Computed values

dissociative ionization of gas-phase TiOF by electron impact to give TiF⁺ + O + 2e⁻ by PBE0-D3(BJ)//ωB97X-D3(BJ) (remark: not checked against measurements) -> thermochemical threshold at 0 K 13.55 eV
dissociative ionization of gas-phase SeHCl by electron impact to give SeCl⁺ + H + 2e⁻ by PBE0-D3(BJ)//ωB97X-D3(BJ) (remark: not checked against measurements) -> thermochemical threshold at 0 K 12.19 eV
amorphous SiO2 with 4.1 OH per nm², reaction O-H* + Mo(NtBu)2(NMe2)2 → O-Mo(NtBu)2(NMe2)* + HNMe2 (Mo(NtBu)2(NMe2)2 = bis(tert-butylimido)bis(dimethylamido)molybdenum) at a full inhibitor layer of bis(dimethylamino)dimethylsilane (bound by SiMe2(NMe2)2 + H* → SiC4H12N* + C2H7N; 2.1 per nm²), less one molecule per cell,, 1.45 nm² cell, gas at 10 Pa by transition-state theory on optB88-vdW//r2SCAN+rVV10 (remark: not checked against measurements; from a constrained structure, not a true saddle; one patch of a glass that a learned potential made; the reference layer relaxed to a lower form; the slab has a lower form; with estimated vibrations) -> Arrhenius parameter E_a for the rate constant from the adsorbed state at 250 °C 0.38 eV, lg(k/s⁻¹) for the reaction starting from the adsorbed state, 250 °C 4.2, log10(k_−1/s⁻¹) for the reverse step at 250 °C 4.8, log10 of the reaction probability at 250 °C -4.4
CH3C(CH3)CH3 adsorbed on Ru(0001) by rev-vdW-DF2 (remark: this method missed its lab check) -> E_f (vs. CH4(g), H2(g)) 2.00 eV
non-crystalline Al2O3, reaction Al-O + HF → Al-F + H-O of one molecule with one Al-O bond, attack at the Al of one AlO4 unit, 1.68 Å bond picked for low final-state energy, leaving O shared by 2 Al with a bridging angle of 125° by r2SCAN on r2SCAN+rVV10 geometries (remark: the same calculation in r2SCAN+rVV10 missed its lab check on reaction energies; a learned potential made the glass; other bonds change too; the search is unsure in glasses with a metal; the molecule falls apart with no barrier; the attacked bond doesn't fully break) -> reaction energy ΔE referenced to the isolated molecule and the bare glass, negative if favorable -1.38 eV
Ca,O-codoped wurtzite Al0.67Sc0.33N with 4.17% of the cation sites occupied by Ca and 4.17% of the anion sites by O, stress-free, single Al30Sc16Ca2N46O2 special quasirandom structure, collective polarization reversal through the hexagonal-BN-like intermediate by DFT-LDA (remark: the same calculation in r2SCAN+rVV10 missed its lab check; real films switch at far lower fields) -> forward intrinsic coercive field (maximum-slope estimate from the switching path) 7.9 MV/cm, intrinsic E_c from the steepest slope of the path (backward) 8.7 MV/cm
beta-silicon nitride, carbon substitutional on nitrogen adjacent to an oxygen substitutional on nitrogen, charge 0, Cs symmetry, local vibrational mode: the only one, mainly a stretch of Si-C by PBEsol at r2SCAN's lattice -> vibrational frequency in the harmonic approximation 1172 cm⁻¹
gas-phase ion-pair formation e⁻ + Cu(acac)(PF3) → Cu(acac)⁺ + PF3⁻ + e⁻, acac: acetylacetonato by PBE0-D3(BJ)//ωB97X-D3(BJ) (remark: not checked against measurements; the double hybrid and the other functionals disagree) -> thermochemical threshold at 0 K 9.17 eV
SiH2Cl2 + HN(CH3)2 → SiHCl2N(CH3)2 + H2 TS (protolysis, gas phase), S = 0 pathway by ωB97X-D3(BJ) -> magnitude of the imaginary vibrational frequency 1498 cm⁻¹, bond length d_Si–H of the additional bond between the two reacting species 1.88 angstrom, Si–H Mayer BO (additional inter-reactant bond) 0.20, sum of Hirshfeld atomic charges Σq over the fragment from reactant 1 -0.18 e
SiF(ads) on δ-Ni2Si(100), Ni termination, axes chosen so that b < a < c, surface cell area 1.05 nm² by rev-vdW-DF2 -> work function Φ at 1.0 nm⁻² 5.36 eV, average Bader charge per adsorbate at a coverage of 1.0 nm⁻² 0.14 e, work function Φ at 3.8 nm⁻² 5.62 eV, average Bader charge per adsorbate at a coverage of 3.8 nm⁻² 0.40 e, work function Φ at 5.7 nm⁻² 6.00 eV, average Bader charge per adsorbate at a coverage of 5.7 nm⁻² 0.28 e
ordinary Ge–Ge bond in the vicinity of the Ge(001)/GeO2 interface, 1.1 Å into the Ge from interface 1, total charge 0, reaction: Ge-Ge + H2O → Ge-OH + H-Ge by r2SCAN + transition-state theory with a kT/h prefactor (remark: one path at one site in one model; an end point may not be fully relaxed; not checked against measurements) -> log10 k_f (k_f in s⁻¹, ZPE-corrected) at 125 °C -16.7, log10 k_f (k_f in s⁻¹, ZPE-corrected) at 400 °C -4.4, log10 k_r (s⁻¹, ZPE-corrected, T = 125 °C) 1.2, log10 k_r (s⁻¹, ZPE-corrected, T = 400 °C) 6.2
amorphous HfO2 surface bearing 6.7 OH groups per nm², full inhibitor layer of acetylacetone (enol) (bound by Hacac + OH* → C5H7O2* + H2O), 1.19 nm² supercell, coverage of 3.3 molecules/nm² by HSE06-D3(BJ)//r2SCAN+rVV10 (remark: r2SCAN+rVV10 missed its lab check on layers' densities and losses; one patch of a glass that a learned potential made) -> average energy change of the reaction per molecule -0.60 eV, ΔE for re-adding the most weakly bound molecule to the layer -0.35 eV
wurtzite GaN with La on 4.17% of the cation sites, stress-free, one quasi-random Ga46La2N48 cell by HSE06 hybrid DFT (remark: this method missed its lab check) -> calculated band gap (counting any defect levels) 3.1 eV
bare W(110), C atom (in C8H8O2Ru; bonded to H, 2 C and Ru; one of 4 alike) of reacted tricarbonyl(1,3-cyclohexadiene)ruthenium (split into C8H8O2Ru (on W) and CO (on W)), coverage 0.88 per nm² by r2SCAN+rVV10 (remark: other products may be lower) -> bond length d(C-H) 1.08 angstrom, smallest bond length d(C–C) 1.40 angstrom, maximum bond distance r_max(C–C) 1.50 angstrom, bond length d(C-Ru) 2.38 angstrom, height h above the top non-H atom of the adsorbate-free slab 3.7 angstrom
gaseous SiH3(SMe), name: (methanethiolato)silane by ωB97M-V//ωB97X-D3(BJ) -> S 3p character of the vertically ionized orbital 85 %, H 1s character of the vertically ionized orbital 13 %, rms radius of the orbital vacated by ionization without geometry relaxation 1.6 angstrom
hydroxylated m-ZrO2(-111) with 4.5 bridging OH/nm², reaction C4H9O2* + H* → C4H10O2 at a full inhibitor layer of butanal (bound by butanal + H* → C4H9O*; 3.0 per nm²), 1.33 nm² supercell by transition-state theory on rev-vdW-DF2//r2SCAN+rVV10 (remark: r2SCAN+rVV10 missed its lab check on layers' densities and losses; the reference surface relaxed to a lower form) -> log10 of the net rate per site in s⁻¹ at 150 °C, ignoring competing reactions -7.1, log10 of the net rate per site in s⁻¹ at 250 °C, ignoring competing reactions -2.1, log10 of the net rate per site in s⁻¹ at 350 °C, ignoring competing reactions 1.2, log10 of the net rate per site in s⁻¹ at 450 °C, ignoring competing reactions 3.6
amorphous MoO3 slab with a surface OH density of 4.1 per nm², modeling the native oxide on molybdenum, reaction Ru(EtCp)(NC4H4) → RuC11H13N(H)* (in which the surface's O-H bond parts, with what it took from the surface in brackets; Ru(EtCp)(NC4H4) = (ethylcyclopentadienyl)(pyrrolyl)ruthenium), 1.46 nm² supercell, gas pressure 10 Pa by transition-state theory on optB88-vdW//r2SCAN+rVV10 (remark: r2SCAN+rVV10 missed its lab check on sticking probabilities; a higher saddle may lie on the way; no saddle was found; one patch of a glass that a learned potential made; the product can fall back, so it assumes a further step that takes 1 s) -> log10 of the net rate per site in s⁻¹ at 150 °C, ignoring competing reactions 4.2, log10 of the net rate per site in s⁻¹ at 250 °C, ignoring competing reactions 3.4, log10 of the net rate per site in s⁻¹ at 350 °C, ignoring competing reactions 0.5, log10 of the net rate per site in s⁻¹ at 450 °C, ignoring competing reactions -1.6
amorphous phase of InGaZnO4 (270 K/ps quench), Zn atom (neighbours O at 1.93, 2.03 and 2.06 Å; H at 1.72 Å; nearest metal Ga at 2.78 Å; 1.72 Å from the defect) at an O vacancy holding one H (charge -1; as H on metal; the missing O was bonded to 2 In and 2 Zn; nearest metals Zn at 1.9 Å, In at 2.0 Å, In at 2.5 Å, Zn at 2.8 Å and In at 3.5 Å) by r2SCAN meta-GGA (remark: not checked against measurements; a learned potential made the glass; metals trap two of the electrons, and in HSE06 such forms are almost never as stable as charge +1; includes a lasting rearrangement of the glass; without the cell's charged background, about 0.2 eV higher per unit of positive charge; with the core hole its sign may differ) -> initial-state contribution to the Zn 1s binding energy shift from the average over Zn atoms in the defect-free film 0.96 eV, initial-state Zn 1s core-level binding energy shift relative to the same atom in the defect-free structure 0.61 eV
dissociation of MoO2(OH)2 into MoO(OH)2 and O in the gas phase by r2SCAN-D4//ωB97X-D3(BJ) (remark: not checked against measurements; a ground state's spin is unsure) -> bond dissociation energy at 0 K 6.87 eV
monoclinic gallia, sulfur substitutional on oxygen, charge state 0, at the O site coordinated by 3 Ga at 1.84–1.94 Å by r2SCAN meta-GGA (remark: such values missed their lab check) -> mean initial-state O 1s binding energy shift of 4 atoms at 2.8 Å from the defect centre, relative to the pristine crystal -0.14 eV, ΔE_B(O 1s) w.r.t. perfect bulk (initial-state approx., 1 atom, 2.9 Å from defect center) 0.01 eV, initial-state ΔE_B(O 1s) w.r.t. perfect crystal (avg. of 2 atoms at r = 3.1 Å from defect center, lower-valued of 2 site types at this r) -0.02 eV, initial-state O 1s core-level shift (CLS, binding-energy scale) from pristine bulk for one atom in the shell 3.1 Å from the defect center, higher in value of the shell's 2 site classes 0.05 eV, mean initial-state O 1s binding energy shift of 2 atoms at 3.2 Å from the defect centre, relative to the pristine crystal 0.14 eV
SiH3(a) → SiH2(a) + H(a) on the Si-terminated (10-12) face of NbSi2 by optB88-vdW//rev-vdW-DF2 (remark: not checked against measurements) -> reaction energy for separately adsorbed reactants and products -0.23 eV
Ti(N(CH3)2)4 + SiH4 → Ti(N(CH3)2)3(SiH3) + HN(CH3)2 (silylation, gas phase) by transition-state theory with Eckart tunneling on r2SCAN-D4//ωB97X-D3(BJ) (remark: not checked against measurements) -> log10 of the high-pressure-limit rate constant (cm³ molecule⁻¹ s⁻¹) at 100 °C -30.3, log10 of the high-pressure-limit rate constant (cm³ molecule⁻¹ s⁻¹) at 200 °C -26.7, log10 of the high-pressure-limit rate constant (cm³ molecule⁻¹ s⁻¹) at 300 °C -24.2, log10 of the high-pressure-limit rate constant (cm³ molecule⁻¹ s⁻¹) at 400 °C -22.5
perovskite-type SrTiO3 in which barium replaces 1 of the strontium atoms in 4 formula units, (110) film at +2% biaxial strain, space group Pm, pseudocubic axes a ≤ b, single domain at 0 K and fixed strain by DFT (PBEsol) (remark: the same calculation in r2SCAN+rVV10 missed its lab check; for one orientation of the dopants; the field probably drives it into or near another form; the cell is polar, so this may be a frozen ferroelectric's response; omits the quantum motion that keeps real SrTiO3 non-polar) -> secant permittivity along the film normal between ±1 MV/cm 293, out-of-plane induced polarization at 1 MV/cm 25.86 μC cm⁻², dielectric energy storage density under a field of 1 MV/cm perpendicular to the film 12.50 J/cm³
I loss from TiI4* to form TiI3* and I* on the Si-terminated (111) facet of C54-type TiSi2 already bearing 10.3 Cl adatoms per nm², surface cell area 1.36 nm² by r2SCAN+rVV10//rev-vdW-DF2 (remark: the same calculation in rev-vdW-DF2 missed its lab check on clean surfaces' barriers; the layer has a lower arrangement that the search missed; the surface itself rearranges; counts from the reactant's rearranged layer; the top may be too high, as its layer is in a higher form than the reactant's; may include a further rebuilding of the surface; it binds differently on the clean surface; the clean surface's value is doubtful) -> TS energy shift, covered minus clean surface, gas-referenced 2.25 eV